DFT results

F at the fcc Cu Σ5 (310)[001] symmetric tilt GB (substitutional at the most open Cu site, one solute per 0.81 nm²) was studied in DFT-r2SCAN (remark: this method missed its lab check), where its segregation energy from a substitutional site in bulk Cu (negative if bound) equals -0.52 eV.